At the PET-OMat-S (machine-learned potential) level, Ta2CoRu3 [No. 166] shows a Hill shear modulus of 88.05 GPa, a Young's modulus E in the Hill approximation of 236.9 GPa, a highest Γ-point phonon frequency of the simulation cell of 319.9 cm-1, a Poisson's ratio (Hill) of 0.345, a speed of sound (longitudinal, polycrystalline) of 5.257 km s⁻¹ and a transverse acoustic velocity v_T in polycrystalline form of 2.557 km s⁻¹.

According to GGA-PBEsol, Cs2NbCl4Br2 [No. 139] has a Debye temperature derived from elastic moduli of 135.5 K.